Computed values

According to HSE06 on r²SCAN+rVV10 geometries, silicon-doped ZrO2 in the polar Pca2_1 phase, Si on 6.25% of cation sites (coherent with the (001) plane of the polar phase at +2% biaxial strain, in its own most stable orientation, one SQS supercell (Zr30Si2O64)) (remark: not checked against measurements; the best-oriented polar phase is strongly distorted) has an E_rel (reference: monoclinic film) of 68.3 meV per formula unit.

At the DFT (PBEsol) level, antipolar Pbca-Hf0.5Zr0.5O2 with 6.25% of the host cations replaced by silicon (coherent with the (111) plane of the polar phase at +1% biaxial strain, in its own most stable orientation, one SQS supercell (Hf15Zr15Si2O64)) (remark: not checked against measurements; the monoclinic phase is strongly distorted) shows an E_rel (reference: monoclinic film) of -0.8 meV per formula unit.